Simulation summary

RbK₂OsO₄(100) (I4̄m2), 9.5 Å thick; r2SCAN+rVV10 (remark: doubtful: the reference from which the result counts may be unsound); surface formation energy 0.64 J m⁻²
HfTiNiSi₂(100) (I4̄m2), 5.7 Å thick; GAM (remark: doubtful: it includes the strain energy of another functional's geometry); surface formation energy 1.99 J m⁻²
NbO-type tungsten mononitride(110), 3.9 Å thick; DFT-HSE06 (remark: doubtful: it includes the strain energy of another functional's geometry); surface formation energy 4.04 J m⁻²
Y₂Rh₂Au(100) (P4/mbm), 10.7 Å thick; WC (remark: doubtful: it includes the strain energy of another functional's geometry); surface formation energy 1.63 J m⁻²
BaSr₂Pd₂(100) (Cmc2₁), 4.5 Å thick; DFT-HSE06 (remark: doubtful: it includes the strain energy of another functional's geometry); surface formation energy 0.47 J m⁻²
Pt2AuAg3 (P-3m1), (0001) surface, 14.1 Å film; GAM (remark: doubtful: it includes the strain energy of another functional's geometry); surface formation energy 0.65 J m⁻²
perovskite zinc metagermanate(100) (Pnma), 5.1 Å thick; DFT-r2SCAN; surface formation energy 1.12 J m⁻²
VNi₂Al₃(110) (P4/mmm), 5.9 Å thick; MACE-MPA-0 (machine-learned potential); surface formation energy 1.57 J m⁻²
TiIrAu(100) (C2/m), 13.1 Å thick; DFT-r2SCAN; surface formation energy 1.96 J m⁻²
TaPt(110) (P4/nmm), 14.2 Å thick; WC (remark: doubtful: it includes the strain energy of another functional's geometry); surface formation energy 2.22 J m⁻²
RuRh₂Pt₆(010) (C2/m), 3.9 Å thick; DFT-PBEsol; surface formation energy 2.49 J m⁻²
YSeO₃F(010) (P2₁/m), 10.5 Å thick; CHGNet 0.3.0 (machine-learned potential); surface formation energy 0.29 J m⁻²
Sc5AsSe5 (C2/m), (100) surface, 17.1 Å film; DFT-HSE06 (remark: doubtful: it includes the strain energy of another functional's geometry); surface formation energy 1.29 J m⁻²
CaGa₂SiN₄(100) (I4̄2m), 7.4 Å thick; HISS+SOC (remark: doubtful: it includes the strain energy of another functional's geometry); surface formation energy 2.63 J m⁻²
alpha-iron(110), 9.9 Å thick; PET-OMat-S (machine-learned potential); surface formation energy 2.58 J m⁻² [observed: Fe (Im-3m): mean surface energy = 2.17 J/m²]
BaScAu(100) (P4/nmm), 12.0 Å thick; DFT-HSE06 (remark: doubtful: it includes the strain energy of another functional's geometry); surface formation energy 0.67 J m⁻²
Rh₅NiAl₄(110) (P4/mmm), 8.4 Å thick; r2SCAN+rVV10 (remark: doubtful: it includes the strain energy of another functional's geometry); surface formation energy 2.41 J m⁻²
InSn₃(0001) (P6₃/mmc), 10.9 Å thick; DFT-r2SCAN; surface formation energy 0.31 J m⁻²
Zr₂Ni₂GaSb(110) (I4̄2d), 4.2 Å thick; MACE-MPA-0 (machine-learned potential); surface formation energy 1.58 J m⁻²
AlB2-type magnesium diboride(101̄1), 12.7 Å thick; DFT (LDA) (remark: doubtful: it includes the strain energy of another functional's geometry); surface formation energy 2.24 J m⁻²
Pb3CdSnS5 (R3m), (11-20) surface, 4.1 Å film; DFT-r2SCAN; surface formation energy 0.17 J m⁻²
Co₆Ga₅Ge(010) (Cmmm), 6.0 Å thick; DFT-HSE06 (remark: doubtful: it includes the strain energy of another functional's geometry); surface formation energy 1.00 J m⁻²
Rh₃Si(101) (I4/mcm), 10.8 Å thick; DFT-HSE06 (remark: doubtful: it includes the strain energy of another functional's geometry); surface formation energy 2.11 J m⁻²
ZrAu₃(100) (Pmmn), 7.2 Å thick; EAM (force field); surface formation energy 0.99 J m⁻²